Computed values

Within DFT (PBEsol), CrPdFeNi3 (R3m, rhombohedral) (remark: not the ground state; doubtful: the cells may be in different spin or electronic states, so their differences needn't come from the stated change) is found to have an energy of mixing from CrPdNi4 and CrPdFe4 in the F-43m structure of 50.79 meV/atom.